At the LDA on r2SCAN+rVV10 geometries level, the short-circuited Pt/o-Hf0.5Zr0.5O2/Pt heterostructure (polar Pca2_1 phase, all layers (111)-oriented) (10 cation layers, ordered cation arrangement, fcc platinum pseudomorphic to the film, single ferroelectric domain, abrupt junctions, P relative to centrosymmetric cubic fluorite) (remark: not checked against measurements; an electrode reconstructed) shows an out-of-plane electric field in the film (negative if it opposes the polarization) of -0.1 MV/cm.